DFT results

Compound; Symmetry; System; Theory; Electron work function [eV]
VCr3; Cmcm; (001) surface, 8.1 Å film; r2SCAN; 4.9
rhombohedral ScHf2Zr4(10-11) surface; R-3m, no. 166; 8.2 Å film; r2SCAN+SOC; 3.7